Calculated properties

| compound | symmetry | case | method | calculated band gap [eV] | experiment |
|---|---|---|---|---|---|
| MgSiO3 | No. 61 | applied [010]–[001] shear of +4.5% | DSH | 8.8 | unstrained MgSiO3 (enstatite, Pbca): band gap = 8.8 eV (300 K, normal-incidence specular reflectance) |
| Ga3AlSe2S2 | No. 156 | -1.2% [1-100] uniaxial strain | HSEsol | 2.0 | - |
| In3Au2P5 | P4/mmm | on the lattice of In3Ga2P5 | hybrid DFT (HSE06) | 0.0 | - |
| PtTeSe | No. 164 | - | rVV10 | 0.0 | - |